gaseous Zr(OMe)4(NCMe), name: (acetonitrile)tetramethoxozirconium / ωB97M-V//ωB97X-D3(BJ) / O 2p weight in the hole orbital created by vertical ionization 79 % / H 1s weight in the hole orbital created by vertical ionization 14 % / C 2p weight in the hole orbital created by vertical ionization 5 % / RMS radius of the orbital vacated by vertical ionization 2.2 Å